orthorhombic NiCo<sub>2</sub>FeB<sub>4</sub> (space group Amm2), uniaxial ε_[001] = +2.4%, ε<sub>⊥</sub> = 0 by DFT (PBEsol) → average nearest-neighbour interatomic distance 1.968 Å, shortest Fe–neighbor distance in the first coordination shell 2.103 Å, largest Fe–ligand distance in the first coordination shell 2.113 Å